{"compound": "Ba2HOBr", "space_group": "Cmme", "method": "DFT-HSE06", "computed band gap [eV]": 4.45}
{"compound": "Au3Pt2Mg4", "space_group": "C2/m, No. 12", "method": "DFT-r2SCAN", "mean interband ε2 from 800 to 2500 nm": 37}
{"compound": "Al4Cr2Sc", "space_group": "I4/mmm, No. 139", "method": "DFT-r2SCAN", "electrons per atom (filled shells, Sc 3d)": 2.0, "band centre from the Fermi level (filled shells, Sc 3d) [eV]": -1.79, "electrons per atom (filled shells, Cr 3d)": 5.1, "band centre from the Fermi level (filled shells, Cr 3d) [eV]": -2.53, "electrons per atom (filled shells, Al 3p)": 2.4, "band centre from the Fermi level (filled shells, Al 3p) [eV]": -3.56}
{"compound": "Ag11Ba3", "space_group": "Immm, No. 71", "method": "DFT-r2SCAN", "interband ε2 (3 eV)": 4.6, "interband ε2 (5 eV)": 4.5}
{"compound": "MoW6Nb", "space_group": "Cmmm, No. 65", "method": "DFT-r2SCAN", "states at Fermi level with spin-orbit coupling [per eV per atom]": 0.37}
{"compound": "As2S5", "space_group": "Fdd2, No. 43", "method": "r²SCAN+rVV10", "hole mass (along a) [m_e]": 0.92, "hole mass (along c) [m_e]": 1.1, "hole mass (along b) [m_e]": 6.4}
{"compound": "Co8Nb3Hf", "space_group": "P3m1, No. 156", "method": "DFT-r2SCAN", "electrons per atom (filled shells, Hf 5d)": 3.2, "band centre from the Fermi level (filled shells, Hf 5d) [eV]": -2.80, "electrons per atom (filled shells, Nb 4d)": 4.4, "band centre from the Fermi level (filled shells, Nb 4d) [eV]": -2.36, "electrons per atom (filled shells, Co 3d)": 7.7, "band centre from the Fermi level (filled shells, Co 3d) [eV]": -2.69}
{"compound": "NpPbNa2F8", "space_group": "Pmmm, No. 47", "method": "r²SCAN+U", "site moments (Np) [μB]": 2.61}
{"compound": "Ca2Mg6Sn3", "space_group": "P-62m", "method": "DFT-r2SCAN", "interband ε2 (0.5 eV)": 28, "interband ε2 (0.75 eV)": 24, "interband ε2 (1 eV)": 10, "interband ε2 (1.25 eV)": 14, "interband ε2 (1.5 eV)": 25, "interband ε2 (2 eV)": 26}
{"compound": "Au7Zn", "space_group": "Fm-3m", "method": "DFT-r2SCAN", "formation energy [eV/atom]": -0.05}
{"compound": "AcNaCs2Cl6", "space_group": "P21/c, No. 14", "method": "r²SCAN+rVV10", "energy above hull [meV/atom]": 41, "cohesive energy [eV/atom]": 3.97, "density [g/cm³]": 3.60, "formation energy with spin-orbit coupling [eV/atom]": -2.530}
{"compound": "Eu4LiB3N6", "space_group": "Im-3m, No. 229", "method": "DFT-r2SCAN", "field gradient's asymmetry (B)": 0.00, "quadrupole coupling size (B) [MHz]": 3.33, "highest NQR line (B) [MHz]": 1.67, "field gradient Vzz (N) [×10²¹ V/m²]": -0.65, "field gradient's asymmetry (N)": 0.00, "quadrupole coupling size (N) [MHz]": 0.323}